When the neutral Au vacancy (V_Au) (site 2 of 6) in BaAu12 (C2/m, no. 12) (supercell of 26 atoms, under gold-rich conditions) is calculated with PET-OMAD-S (machine-learned potential), the formation energy is 0.74 eV.
When the (110) surface of EuIn4 (C2/m) (8.8 Å film) is calculated with r2SCAN, the surface energy per unit area is 0.62 J/m².
When a (001) film of Pt2Cu (about 11 Å thick) is calculated with PBEsol, the a is 2.725 Å, the mean nearest-neighbor separation is 2.616 Å and the distance between the outermost atomic planes is 9.128 Å.
When a (001) slab of Sr2SiO4 (Fddd, no. 70) (6.4 Å thick) is calculated with rigid-ion Morse (force field), the surface energy per unit area is 0.82 J/m².
When a (010) slab of Al2Si2O7 (C2/m, no. 12) (12.2 Å thick) is calculated with vdW-DF3-opt2, the IP is 7.63 eV.
When a (100) slab of Sc4FeRh3 (I4/mmm, no. 139) (11.2 Å thick) is calculated with HSE06 (remark: doubtful), the electron work function is 4.13 eV.
When RuCoCu (P-3m1, no. 164) is calculated with SevenNet-0 (machine-learned potential), the formation energy is 0.08 eV per atom.
We ran r²SCAN+D3(BJ)-ATM on the neutral Hg vacancy (V_Hg) in TiHg2Cd (P4/mmm, no. 123) (32-atom host supercell) and found that its electronic density of states near the Fermi level (within about 0.4 eV) is 0.593 states/eV per atom, its spin polarization near the Fermi level is 0.75 %, its total magnetization of the cell is 13.88 μB and its largest on-site spin moment is 1.476 μB.
We ran LDA on Zn2SnGeAs4 (I-4, no. 82) and found that its bulk modulus B is 66 GPa.
We ran r2SCAN on BaPdZnAl (R3m, no. 160) and found that its a is 4.387 Å and its length of lattice vector c is 17.91 Å.
When IrCoRhAl4 (Amm2, no. 38) is calculated with HSE06, the speed of sound (longitudinal, polycrystalline) is 6.144 km s⁻¹, the polycrystalline shear wave velocity is 3.312 km s⁻¹ and the θ_D from the mean sound velocity is 456.8 K.
When an atomically thin sheet of HfVS2Se2 (C2/m, no. 12) (layer number N = 1) is calculated with r²SCAN+SOC, the magnetic moment is 0.18 μB per atom.
When I replacing Br (I_Br) in Y3O4Br (Cmcm, no. 63) (dopant: I, 25%) is calculated with HLE17, the calculated maximum gap around the Fermi energy is 5.398 eV and the calculated HOMO-LUMO gap is 5.398 eV.
We ran PBEsol on a (100) slab of Cs2MoOCl5 (I4mm, no. 107) (7.2 Å thick) and found that its IP is 5.34 eV.
We ran PBEsol on In2MnZr2S6 (C2/m, no. 12) (remark: not the ground state) and found that its bulk modulus B is 37 GPa.
We ran HSE06 on a film, in (11-20) orientation, of BeZnS2 (thickness ≈ 7 Å, indexed as {110} in the underlying cubic cell, O substituted for the outermost S) and found that its calculated VBM–CBM gap is 3.84 eV.
When Ga3N2P (C2) is calculated with PET-MAD-S 1.6 (machine-learned potential), the atomic volume is 13.9 Å^3/atom.
We ran vdW-DF3-opt1 on TiNb2Mo5 (I4/mmm, no. 139) and found that its electronic density of states near the Fermi level (within about 0.4 eV) is 0.807 states/eV per atom.
We ran HISS on the (0001) surface of Ag6Al (R-3) (9.3 Å film) and found that its calculated VBM–CBM gap is 0.00 eV.
We ran HSE06 on Cs4SeSO6 (P3m1, no. 156) and found that its formation energy is -1.64 eV per atom.
We ran r²SCAN+SOC on the neutral S vacancy (V_S) (site 1 of 2) in Y8Ge3PS4 (R-3m, no. 166) (32-atom supercell, referenced to the pure elements) and found that its formation energy is 5.17 eV.
When Au2Ag3Cu2 (Cmmm, no. 65) is calculated with SOGGA (remark: doubtful: it includes the strain energy of another functional's geometry), the formation energy is 0.00 eV per atom.
We ran PBEsol on a (001) slab of K2NiF4-type Ca2SiO4 (I4/mmm, no. 139) (11.6 Å thick) and found that its IP is 4.12 eV.
We ran r²SCAN+rVV10 on double perovskite La2NiTiO6 (remark: doubtful) and found that its hole effective mass m_h* harmonically averaged over directions is 0.930 m_0.